Simulation summary

Calculations on the complex formed by substitutional hafnium on the germanium site and substitutional silicon on the germanium site (Hf_Ge–Si_Ge) in alpha-quartz germania (#152) (charge +1, spin 1/2, about C1 symmetry, nucleus: Ge with 4 O at 1.73 to 1.76 Å, 3.48 Å from the atom with the most spin) with DD-PBE0 on HSE06 geometries (remark: HSE06, which gave the structure, may spread the hole too far) yield a quadrupole coupling eQVzz/h of ⁷³Ge of -27.6 MHz and a net spin on the atom (in its Voronoi cell) of -0.002 electrons.
With DD-PBE0 on HSE06 geometries, we obtain for the complex formed by substitutional iron on the gallium site and substitutional germanium on the gallium site (Fe_Ga–Ge_Ga) in wurtzite gallium(III) nitride (#186) (charge 0, spin 2, about C1 symmetry, nucleus: Ge with 4 N at 1.83 to 1.89 Å, part of the defect, 3.22 Å from the atom with the most spin) a quadrupole coupling eQVzz/h of ⁷³Ge of 18.4 MHz and a net spin on the atom (in its Voronoi cell) of 0.005 electrons.